[HSE06 ΔSCF on r2SCAN+rVV10 geometries] amorphous SiO2 bearing 4.1 OH groups per square nanometer, C atom (in a molecule with no bond to the surface; bonded to H, 2 C and Ru; one of 5 alike) of intact adsorbed (2,4-dimethylpentadienyl)(ethylcyclopentadienyl)ruthenium, adsorbate coverage of 0.69 per nm² (remark: not checked against measurements; one small patch, and a learned potential made the glass; the surface is metastable, as it has a lower form): core-level C 1s binding-energy shift (relative to C bonded to H, 2 C and Ru in gaseous Ru(EtCp)(dmpd), 1.43, 1.43 and 2.22 Å from its heavy neighbours) = 0.10 eV
[RPBE ΔSCF on r2SCAN+rVV10 geometries] clean Ru(0001), C atom (in C3H7Cl2Si; bonded to 3 H and C) of reacted Si(nPr)Cl3 (split into C3H7Cl2Si (on Ru) and Cl (on Ru)), adsorbate coverage of 0.99 per nm² (remark: not checked against measurements; other products may be lower; the hole is probably overscreened in this small cell; a charge-transfer final state, so the main line may lie higher): core-level C 1s binding-energy shift (relative to C bonded to 3 H and C in gaseous Si(nPr)Cl3, after adding the adsorbate-free surface's work function) = -0.87 eV
[RPBE ΔSCF on r2SCAN+rVV10 geometries] clean Mo(110), C atom (bonded to 2 O and C, and to Mo of the surface) of intact adsorbed acetic acid, adsorbate coverage of 0.89 per nm² (remark: not checked against measurements): C 1s XPS chemical shift vs. C bonded to 2 O and C in AcOH vapor with the adsorbate-free substrate's work function added = -3.97 eV
[PBEsol ΔSCF on r2SCAN+rVV10 geometries] hydroxylated monoclinic HfO2(-111), with 2.3 terminal OH and 2.3 bridging OH per nm², C atom (bonded to H, O and 2 C) of intact adsorbed iPrOH, coverage 0.76 per nm² (remark: not checked against measurements): core-level C 1s binding-energy shift (relative to C bonded to H, O and 2 C in gaseous iPrOH) = -0.66 eV